DFT results

[rev-vdW-DF2] F6NO2V in Cmmm, no. 65: calculated smallest direct gap = 3.051 eV
[HSE06] SrCaZr3O8 (strontium calcium zirconium oxide) in Cm, no. 8: calculated smallest direct gap = 5.684 eV